DFT results

the gas-phase reaction TaCl4(NHMe) → TaHCl4 + HN=CH2 was studied in r²SCAN-D4//PBE0-D3(BJ) (remark: not checked against measurements), where its reaction enthalpy at 298 K equals 225.8 kJ mol⁻¹.
the gas-phase reaction TeH(SiMe3) → Te + SiHMe3 was studied in PBE0-D3(BJ) (remark: not checked against measurements; spin-orbit coupling is treated only roughly), where its reaction enthalpy at 298 K equals 179.7 kJ mol⁻¹ and its reaction entropy ΔSr (298 K, 1 bar) equals 106 J/(mol K).
the gas-phase reaction MoO2Br2 + Si(OH)(CH3)(OSiH3)2 → MoO2(OSi(CH3)(OSiH3)2)Br + HBr (second reactant: a molecular model of a silanol beside a methyl; surface modeled: a low-k organosilicate) was studied in r²SCAN-D4//ωB97X-D3(BJ) (remark: not checked against measurements), where its enthalpy of reaction at 298 K equals -1.2 kJ mol⁻¹.
Within r²SCAN+rVV10//PBE0-D3(BJ), the gas-phase reaction Sc(Me-amd)3 → Sc(CH3NC(CH2)NCH3)(Me-amd) + HMe-amd (HMe-amd: N,N'-dimethylacetamidine, Me-amd: N,N'-dimethylacetamidinate) (remark: not checked against measurements) is found to have a reaction enthalpy at 298 K of 265.4 kJ mol⁻¹.
Within r²SCAN-D4//PBE0-D3(BJ), the gas-phase reaction ZnCl(StBu) → ZnCl(SH) + Me2C=CH2 (remark: not checked against measurements) is found to have a reaction enthalpy at 298 K of 70.9 kJ mol⁻¹.
the gas-phase reaction BMe2(iBu) → BHMe2 + Me2C=CH2 was studied in ωB97M(2)//PBE0-D3(BJ) (remark: not checked against measurements), where its reaction enthalpy at 298 K equals 119.0 kJ mol⁻¹.
the gas-phase reaction Mg(NEtMe)2 → Mg(NHMe)(NEtMe) + C2H4 was studied in ωB97M(2)//PBE0-D3(BJ) (remark: not checked against measurements), where its reaction enthalpy at 298 K equals 87.3 kJ mol⁻¹.
Within r²SCAN-D4//PBE0-D3(BJ), the gas-phase reaction GaH2(OEt) → GaH2(OH) + C2H4 (remark: not checked against measurements) is found to have a reaction enthalpy at 298 K of 60.5 kJ mol⁻¹.
Within ωB97M-V//PBE0-D3(BJ), the gas-phase reaction GeH3(NEtMe) → GeH3(NHMe) + C2H4 (remark: not checked against measurements) is found to have a reaction enthalpy at 298 K of 77.3 kJ mol⁻¹, a Gibbs free energy of reaction at 298 K and 1 bar of 29 kJ mol⁻¹, a Gibbs free energy of reaction at 500 K and 1 bar of -5 kJ mol⁻¹ and a Gibbs free energy of reaction at 700 K and 1 bar of -38 kJ mol⁻¹.
Within ωB97M(2)//PBE0-D3(BJ), the gas-phase reaction MoO2I2 → MoOI2 + O (remark: not checked against measurements) is found to have a reaction enthalpy at 298 K of 605.9 kJ mol⁻¹.
the gas-phase reaction Mg(OiPr)2 + H2O → Mg(OH)(OiPr) + iPrOH was studied in CCSD(T)//PBE0-D3(BJ) (remark: not checked against measurements), where its reaction enthalpy at 298 K equals 4.4 kJ mol⁻¹.
the gas-phase reaction Si(OEt)4 + NH3 → Si(NH2)(OEt)3 + EtOH was studied in r²SCAN-D4//PBE0-D3(BJ) (remark: not checked against measurements), where its reaction enthalpy at 298 K equals 52.7 kJ mol⁻¹.
the gas-phase reaction MoHI3 → MoI2 + HI was studied in ωB97M-V//PBE0-D3(BJ) (remark: not checked against measurements), where its reaction enthalpy at 298 K equals 174.3 kJ mol⁻¹, its Gibbs free energy of reaction at 298 K and 1 bar equals 129 kJ mol⁻¹, its Gibbs free energy of reaction at 500 K and 1 bar equals 96 kJ mol⁻¹ and its Gibbs free energy of reaction at 700 K and 1 bar equals 64 kJ mol⁻¹.
the gas-phase reaction Sb(SiMe3)3 + H2O → Sb(SiMe3)2(OH) + SiHMe3 was studied in CCSD(T)//PBE0-D3(BJ) (remark: not checked against measurements), where its reaction enthalpy at 298 K equals 66.5 kJ mol⁻¹.
the gas-phase reaction Si(OCH3)3(CH2CH2CH3) + SiH3OH → Si(OCH3)2(OSiH3)(CH2CH2CH3) + CH3OH (second reactant: a molecular model of a lone silanol, in its smallest model; surface modeled: silica) was studied in ωB97M-V//ωB97X-D3(BJ) (remark: not checked against measurements), where its enthalpy of reaction at 298 K equals -20.9 kJ mol⁻¹, its reaction Gibbs energy ΔrG at 100 °C and 1 bar equals -18.9 kJ mol⁻¹, its reaction Gibbs energy ΔrG at 200 °C and 1 bar equals -18.0 kJ mol⁻¹, its reaction Gibbs energy ΔrG at 300 °C and 1 bar equals -17.0 kJ mol⁻¹ and its reaction Gibbs energy ΔrG at 400 °C and 1 bar equals -16.0 kJ mol⁻¹.
the gas-phase reaction Ni(Me-amd)2 → Ni(CH3NC(CH3)NCH2) + HMe-amd (HMe-amd: N,N'-dimethylacetamidine, Me-amd: N,N'-dimethylacetamidinate) was studied in rev-vdW-DF2//PBE0-D3(BJ) (remark: not checked against measurements; a ground state's spin is unsure), where its reaction enthalpy at 298 K equals 245.9 kJ mol⁻¹.
Within ωB97M-V//PBE0-D3(BJ), the gas-phase reaction Al(CH3O)I2 → AlHI2 + HCHO (remark: not checked against measurements) is found to have a reaction enthalpy at 298 K of 215.2 kJ mol⁻¹.
the gas-phase reaction Si(nPr)Cl3 + NH3 → Si(nPr)Cl2(NH2) + HCl was studied in CCSD(T)//PBE0-D3(BJ), where its reaction enthalpy at 298 K equals 25.7 kJ mol⁻¹.
the gas-phase reaction CuCl → Cu + Cl was studied in rev-vdW-DF2//PBE0-D3(BJ), where its reaction enthalpy at 298 K equals 361.9 kJ mol⁻¹.
the gas-phase oxidative addition RhCp(CO) + HCl → RhHCpCl(CO) was studied in ωB97M-V//ωB97X-D3(BJ) (remark: this method missed its lab check on transition metals' reaction enthalpies), where its enthalpy of reaction at 298 K equals -154.8 kJ mol⁻¹, its reaction Gibbs energy ΔrG at 100 °C and 1 bar equals -98.7 kJ mol⁻¹, its reaction Gibbs energy ΔrG at 200 °C and 1 bar equals -83.4 kJ mol⁻¹, its reaction Gibbs energy ΔrG at 300 °C and 1 bar equals -68.0 kJ mol⁻¹ and its reaction Gibbs energy ΔrG at 400 °C and 1 bar equals -52.7 kJ mol⁻¹.
Within r²SCAN+rVV10//PBE0-D3(BJ), the gas-phase reaction Ir(MeCp)(cod) → Ir(MeCp) + cod (cod: 1,5-cyclooctadiene) (remark: not checked against measurements) is found to have a reaction enthalpy at 298 K of 499.4 kJ mol⁻¹.
the exchange reaction TiI4(g) + Al(C2H5)3(g) → Ti(C2H5)I3(g) + Al(C2H5)2I(g) was studied in ωB97M-V//ωB97X-D3(BJ) (remark: not checked against measurements), where its enthalpy of reaction at 298 K equals -34.4 kJ mol⁻¹, its reaction Gibbs energy ΔrG at 100 °C and 1 bar equals -45.2 kJ mol⁻¹, its reaction Gibbs energy ΔrG at 200 °C and 1 bar equals -48.6 kJ mol⁻¹, its reaction Gibbs energy ΔrG at 300 °C and 1 bar equals -52.2 kJ mol⁻¹ and its reaction Gibbs energy ΔrG at 400 °C and 1 bar equals -55.9 kJ mol⁻¹.
the gas-phase reaction SiMe(OMe)3 + NH3 → Si(NH2)(OMe)3 + CH4 was studied in CCSD(T)//PBE0-D3(BJ), where its reaction enthalpy at 298 K equals -66.6 kJ mol⁻¹.
the gas-phase ligand exchange SiH2Cl2 + Al(N(CH3)2)3 → SiH2ClN(CH3)2 + Al(N(CH3)2)2Cl was studied in ωB97M-V//ωB97X-D3(BJ) (remark: not checked against measurements), where its enthalpy of reaction at 298 K equals -61.0 kJ mol⁻¹, its reaction Gibbs energy ΔrG at 100 °C and 1 bar equals -68.8 kJ mol⁻¹, its reaction Gibbs energy ΔrG at 200 °C and 1 bar equals -70.6 kJ mol⁻¹, its reaction Gibbs energy ΔrG at 300 °C and 1 bar equals -72.4 kJ mol⁻¹ and its reaction Gibbs energy ΔrG at 400 °C and 1 bar equals -74.1 kJ mol⁻¹.